r²SCAN with HSE06 band edges run on BaIn2O4 (space group P21/c), Sn on In's site, site 4e at 0.08 0.24 0.19, in the growth that favours it most finished: formation energy with Fermi level at valence band top (charge +1) = -2.20 eV, formation energy with Fermi level at valence band top (charge 0) = 0.49 eV
r2SCAN run on Mn5Si3-type Zr₅Si₃(0001), terminated by a half layer of Zr, with Zr₃Si₃ beneath finished: surface energy = 1.89 J/m²
r²SCAN with HSE06 band edges run on P2O5 (space group Fdd2), Cl on O's site, site 16b at 0.08 0.31 0.02 (remark: further charges may be stable) finished: emission width at 300 K (hole capture at charge -1) = 0.85 eV
HSE06 run on calcium magnesium pyrophosphate (space group P-1, no. 2), Mgᵢ center (remark: further charges may be stable) finished: transition level above valence band (+2/0) = 5.25 eV, transition level below conduction band (+2/0) = 1.97 eV
r²SCAN with HSE06 band edges run on magnesium zirconium nitride (Mg₄ZrN₄) (space group P-1, no. 2), Co(Zr) center finished: emission width at 300 K (hole capture at charge -1) = 0.47 eV
r²SCAN+rVV10 run on K₂OsCOBr₅(011) (space group Pnma, no. 62), O-terminated, with KBr beneath finished: surface energy = 0.14 J/m²
HSE06 run on HfO2 (space group Pca21), Cd on Hf's site (remark: further charges may be stable) finished: transition level above valence band (0/-2) = 1.04 eV, transition level below conduction band (0/-2) = 5.05 eV
r2SCAN run on niobium diarsenide (space group C2/m, no. 12), neutral V(As) center, Wyckoff position 4i (0.14, 0, 0.53), As-rich limit finished: unrelaxed formation energy = 2.88 eV, change of net moment = 0.0 μB
HSE06 run on tin vanadium fluoride (Sn₂VF₆) (space group C2/m, no. 12) finished: computed layer band gap = 2.46 eV
r²SCAN+U run on CoB4O7 (space group Cmcm), (001) surface, ending in half a plane of O over half a plane of B, half a plane of O and CoB2O3 finished: outer atoms move out from slab middle (O) = 0.16 Å
r2SCAN run on SrTi(PO4)2 (space group C2/m), (001) surface, ending in half a plane of Sr over O finished: tensile surface stress averaged over directions = -1.0 N/m
r²SCAN on a learned potential's paths run on A15 niobium-germanium, Nb vacancy hopping, path: the easiest that leads in all three directions finished: migration barrier in all three directions = 1.30 eV